fluorinated monoclinic HfO$_2$($\bar{1}$11) surface with 18.3 F atoms per nm², one impact of a neutral 25 eV Xe atom, normal incidence, impact parameter 1.14 Å to F (1.0 Å above the top) and 1.30 Å to Hf (0.5 Å below the top), slab at 0 K
functional: r2SCAN molecular dynamics
remark: one trajectory, not a mean
greatest depth of the Xe (below the host's highest atom, negative above it): -0.68 Å
closest approach of the projectile to any F atom: 2.11 Å
closest approach of the projectile to any Hf atom: 2.18 Å
closest approach of the projectile to any O atom: 2.44 Å